crystal, space group, case, theory, result
MoRu₄Al₃, Fmmm, -, DFT (LDA), density of states within about 0.4 eV of the Fermi level 0.468 states/eV per atom
Pd₃Pt₂Ni₃, R3m, at 8 GPa, DFT (r2SCAN), density of states within about 0.2 eV of the Fermi level 0.610 states/eV per atom; spin polarisation near the Fermi level -33.63 %; largest spin moment on one atom 1.050 μB
Mo2CrMn, Fm-3m, -, hybrid DFT (HSE06), formation energy 0.77 eV per atom
In₃Ga₃PSb₅, Pmm2, -1.2% biaxial strain parallel to (001), DFT (r2SCAN), longest distance from Sb to its first shell of neighbours 3.838 Å; strain normal to the (001) plane 5.025 %